Computed values

Within r2SCAN, Ge2Sn (P3m1, no. 156) is found to have a density of 5.444 g/cm³, a mean distance to the nearest neighbour of 2.554 Å, a lattice constant a of 4.233 Å, a lattice constant c of 10.38 Å and a mean distance from the Sn site to its 4 nearest neighbours of 2.624 Å.
BaSrNiAsO6 (F-43m, no. 216) (+3% uniaxial deformation along [001]) was studied in PBEsol, where its density equals 6.436 g/cm³, its mean distance to the nearest neighbour equals 2.064 Å, its shortest distance from Ni to its first shell of neighbours equals 1.947 Å, its longest distance from Ni to its first shell of neighbours equals 2.077 Å and its mean transverse strain equals -0.814 %.
Measurements on unstrained PbGeO3 (phase not stated) find a density of 6.54 g/cm³ (single crystal). Within PBEsol, cubic perovskite lead metagermanate (+2% uniaxial deformation along [001]) is found to have a density of 9.531 g/cm³, a mean distance to the nearest neighbour of 2.077 Å, a shortest distance from Ge to its first shell of neighbours of 1.909 Å, a longest distance from Ge to its first shell of neighbours of 1.959 Å and a mean transverse strain of -0.590 %.
When SnS2 (P-3m1) is measured, the density is 4.5 g/cm³ (berndtite, synthetic) and a = 3.647, c = 5.899 Å (2H). 2H-SnS2 (P-3m1) was studied in PBE+D3(BJ), where its density equals 4.497 g/cm³, its mean distance to the nearest neighbour equals 2.582 Å, its lattice constant a equals 3.667 Å, its lattice constant c equals 5.797 Å and its mean distance from the Sn site to its 6 nearest neighbours equals 2.582 Å.
Measurements on MoRh3 (P63/mmc) find a = 5.456, c = 4.35 Å (ε, MgCd3 type). D019 MoRh3 (P6_3/mmc, no. 194) was studied in PBE, where its density equals 11.76 g/cm³, its mean distance to the nearest neighbour equals 2.698 Å, its lattice constant a equals 5.498 Å, its lattice constant c equals 4.367 Å and its mean distance from the Rh site to its 12 nearest neighbours equals 2.724 Å.
HfZrGeO6 (P3m1, no. 156) was studied in PBEsol, where its density equals 7.936 g/cm³, its mean distance to the nearest neighbour equals 2.100 Å, its lattice constant a equals 3.515 Å, its lattice constant c equals 8.572 Å and its mean distance from the Ge site to its 8 nearest neighbours equals 2.092 Å.
Mo3Ru3Ge2Si (P-6, no. 174) was studied in PBEsol, where its density equals 9.831 g/cm³, its mean distance to the nearest neighbour equals 2.461 Å, its lattice constant a equals 6.196 Å, its lattice constant c equals 3.883 Å and its mean distance from the Ru site to its 12 nearest neighbours equals 2.726 Å.
Within PBE, Ba3HfZr2O9 (P4/mmm) is found to have a density of 6.732 g/cm³, a mean distance to the nearest neighbour of 2.283 Å, a lattice constant a of 4.224 Å, a lattice constant c of 12.68 Å and a mean distance from the Zr site to its 6 nearest neighbours of 2.115 Å.
Experimentally, ZnS (phase not stated) has a density of 4.08 g/cm³ (CVD). B1 zinc(II) sulfide was studied in PBEsol, where its density equals 5.113 g/cm³, its mean distance to the nearest neighbour equals 2.510 Å, its lattice constant a equals 5.021 Å and its mean distance from the Zn site to its 6 nearest neighbours equals 2.510 Å.
Within PBEsol, scandium lutetium oxide (ScLuO3) (P3m1, no. 156) is found to have a density of 7.707 g/cm³, a mean distance to the nearest neighbour of 2.137 Å, a lattice constant a of 3.453 Å, a lattice constant c of 5.592 Å and a mean distance from the Sc site to its 7 nearest neighbours of 2.239 Å.
Within r2SCAN, B2PSb (R3m) is found to have a density of 4.880 g/cm³, a mean distance to the nearest neighbour of 2.033 Å, a lattice constant a of 3.469 Å, a lattice constant c of 17.08 Å and a mean distance from the B site to its 4 nearest neighbours of 2.131 Å.
Experiment gives ZrTi2O6 (srilankite, Pbcn) a density of 4.77 g/cm³. Within PBEsol, zirconium titanium oxide (ZrTi2O6) (C2, no. 5) is found to have a density of 2.476 g/cm³, a mean distance to the nearest neighbour of 1.824 Å, a lattice constant a of 10.34 Å, a lattice constant b of 5.730 Å, a lattice constant c of 6.407 Å and a β of the conventional cell of 90.96 °.
Within PBEsol, VCoSi (F-43m) (-1% biaxial strain in the (001) plane) is found to have a density of 6.016 g/cm³, a mean distance to the nearest neighbour of 2.313 Å, a shortest distance from Si to its first shell of neighbours of 2.313 Å, a longest distance from Si to its first shell of neighbours of 2.313 Å and a strain normal to the (001) plane of 0.836 %.
Within rVV10, Ge2Ga2S5 (P-3m1) is found to have a density of 4.076 g/cm³, a mean distance to the nearest neighbour of 2.562 Å, a lattice constant a of 3.718 Å, a lattice constant c of 15.14 Å and a mean distance from the S site to its first shell of neighbours of 2.640 Å.
Within PBEsol, scandium gallium oxide (ScGaO3) (P6_3/mmc, no. 194) is found to have a density of 4.914 g/cm³, a mean distance to the nearest neighbour of 1.968 Å, a lattice constant a of 3.289 Å, a lattice constant c of 11.73 Å and a mean distance from the Sc site to its 6 nearest neighbours of 2.137 Å.
hafnium chromium oxide (HfCrO2) (P321, no. 150) was studied in PBEsol, where its density equals 9.883 g/cm³, its mean distance to the nearest neighbour equals 2.048 Å, its lattice constant a equals 5.091 Å, its lattice constant c equals 5.895 Å and its mean distance from the Cr site to its first shell of neighbours equals 2.115 Å.